Calculated properties

r2SCAN run on PtPdV6Si4 (space group #6), -2% [010] uniaxial strain finished: lattice parameter along the a axis = 5.338 Å, unit cell dimension b = 3.955 Å, lattice parameter c = 7.624 Å, density ρ = 7.442 g/cm³, nearest-neighbor distance averaged over all atoms = 2.465 Å, minimum first-shell distance around Pd = 2.502 Å
HSE06 run on Pb3ZnSSe3 (space group #38), at 0.5 GPa finished: lattice parameter along the a axis = 4.221 Å, unit cell dimension b = 11.46 Å, lattice parameter c = 9.146 Å, density ρ = 7.179 g/cm³, nearest-neighbor distance averaged over all atoms = 2.655 Å, minimum first-shell distance around Pb = 2.743 Å